DFT results

gas-phase reaction Al(N(CH3)2)2I → AlH(N(CH3)2)I + CH3NCH2 by optB88-vdW//PBE0-D3(BJ) (remark: not checked against measurements) -> ΔH_298K of reaction 153.1 kJ mol⁻¹
gas-phase reaction NbH(OEt)4 → Nb(OEt)3 + EtOH by ωB97M-V//PBE0-D3(BJ) (remark: not checked against measurements) -> ΔH_298K for the reaction 199.6 kJ mol⁻¹, ΔG (298 K, 1 bar) 139 kJ mol⁻¹, ΔG (500 K, 1 bar) 98 kJ mol⁻¹, ΔG (700 K, 1 bar) 57 kJ mol⁻¹
gas-phase abstraction Ru(cymene)(tmm) + OH → Ru(cyclo[C(CH(CH2)(CH3))CHCHC(CH3)CHCH])(tmm) + H2O, cymene: p-cymene, tmm: trimethylenemethane by ωB97M-V//ωB97X-D3(BJ) (remark: this method missed its lab check on transition metals' reaction enthalpies) -> 298 K reaction enthalpy -66.3 kJ mol⁻¹, reaction Gibbs energy ΔrG at 100 °C and 1 bar -71.2 kJ mol⁻¹, reaction Gibbs energy ΔrG at 200 °C and 1 bar -72.7 kJ mol⁻¹, reaction Gibbs energy ΔrG at 300 °C and 1 bar -74.4 kJ mol⁻¹, reaction Gibbs energy ΔrG at 400 °C and 1 bar -76.1 kJ mol⁻¹
gas-phase reaction Al(CH3CH(CH3)O)Cl2 → Al(CH3CHO)Cl2 + CH3 by r2SCAN+rVV10//PBE0-D3(BJ) (remark: not checked against measurements) -> ΔH_298K of reaction 327.1 kJ mol⁻¹